crystal & space group & method & remark & result \\
\hline
FrAu2CuS2 & C2/m, #12 & PBEsol & without LO-TO splitting & highest zone-center phonon 397 cm-1 \\
ZnLa2VO6 & R-3, #148 & PBEsol+DMFT & - & largest lasting moment of a d shell in the paramagnet 0.970 μB; largest instantaneous moment of a d shell 1.524 μB \\
Ag2SbAlTe4 & I-4, #82 & LDA & - & hole mass (harmonic mean over directions) 0.391 m_e \\
Cd6S5Se & C2/m & r2SCAN & - & mean distance from the Cd site to its 6 nearest neighbours 2.747 Å \\